MgTiO3 (R32), R32 order with 12% unlike pairs by HSE06 -> energy relative to the R-3 order with 25% unlike pairs 188.4 meV/atom
cadmium tin oxide CdSnO<sub>3</sub> (#161), R3-type order, 100% pairs of dissimilar atoms by SevenNet-l3i5 (machine-learned potential) -> energy relative to the R-3 order with 25% unlike pairs 32.67 meV/atom
MgGeO<sub>3</sub> (#148), R-3-type order, 62% pairs of dissimilar atoms by PBEsol -> energy relative to the R-3 order with 25% unlike pairs 159.4 meV/atom